First-principles data

Task: estimate the r2SCAN meta-GGA result for CuNi4Se8 in #216.
Answer: mass density 6.20 g/cm³, energy relative to competing phases 12 meV atom⁻¹, cohesive energy 3.61 eV per atom and electronic density of states at the Fermi level N(EF) 0.57 per eV per atom